r²SCAN run on MgY4Ga3 (space group P4/mmm) finished: energy of formation = -0.5 eV per atom
r²SCAN+D3(BJ) run on wurtzite HgS (space group P63mc) finished: lowest optical phonon at the zone centre (negative if imaginary) = 19.98 cm⁻¹
r²SCAN run on AgZnInSeS2 (space group P1) finished: volume = 24 Å³ per atom
PBEsol run on Y2ZnIn (space group P4/mmm) finished: density of states within about 0.2 eV of the Fermi level = 0.727 states/eV per atom, mean Fermi velocity = 3.096 10⁵ m/s, shear modulus (Hill average) = 36.33 GPa, Young's modulus (Hill average) = 92.25 GPa, elastic constant C11 = 94.01 GPa, elastic constant C12 = 50.03 GPa
SCAN+rVV10 run on V3MoSe2Te6 (space group P3m1) finished: net moment = 0.3 μB per atom
PBEsol on HSE06 bands + SOC run on wurtzite InN (space group P63mc), +5.4% shear strain between [1-100] and [11-20] (remark: doubtful) finished: hole mobility at 300 K (mean over directions) = 143.4 cm²/(V s) [lab value: unstrained InN (wurtzite, P63mc): hole mobility 30 cm²/(V s) (300 K)]
HSE06 run on Cu3PS4 (space group Pmn21), +1.6% biaxial strain in the (001) plane, other dimensions held finished: theoretical band gap = 2.2 eV
MACE-MPA-0 (machine-learned potential) run on ScNiPdIn (space group F-43m) finished: lowest optical phonon at the zone centre (negative if imaginary) = 95.33 cm⁻¹
PET-OMAD-S+D3(BJ) (machine-learned potential) run on CsKCa2Sb2 (space group P4mm) finished: lowest optical phonon at the zone centre (negative if imaginary) = 52.37 cm⁻¹
PBEsol run on K3HCl2 (space group P-3m1), uniaxial strain ∥ [11-20]: -1.5% finished: energy relative to the unstrained cell = 0.392 meV/atom, uniaxial stress, positive in tension = -0.301 GPa
revTPSS run on ZrTiIr (space group Imma) finished: density of states within about 0.2 eV of the Fermi level = 0.785 states/eV per atom
LDA run on Ca2PdNiZn (space group Imm2), (001) biaxial strain, ε = +3% finished: density of states within about 0.2 eV of the Fermi level = 0.478 states/eV per atom, energy relative to the unstrained cell = 10.94 meV/atom, mean in-plane stress, positive in tension = 3.179 GPa
r²SCAN+D4 run on CsCd2GaSe4 (space group I-42m) (remark: doubtful: a reported test of magnetic order or of stability may not show what is said of it) finished: mean electronic relative permittivity = 6.954
r²SCAN run on FrBiN2 (space group Fd-3m), using the FrNbN2 cell parameters finished: theoretical band gap = 0.0 eV
MACE-MPA-0 (machine-learned potential) run on Ga2AlP2As (space group P-3m1) finished: lowest optical phonon at the zone centre (negative if imaginary) = 83.11 cm⁻¹
HSE06 run on LuAsO4 (space group I41/a) finished: theoretical band gap = 5.9 eV